crystal, case, functional, remark, In 3d XPS binding energy shift vs. the mean over In atoms in the defect-free film [eV]
amorphous phase of InGaZnO₄ (3 K/ps quench), "In atom (neighbours O at 2.09, 2.14, 2.19, 2.22, 2.36 and 2.52 Å; nearest metal Ga at 3.25 Å), defect-free, melt-quenched sample 4", r2SCAN ΔSCF, not checked against measurements; a learned potential made the glass, 0.14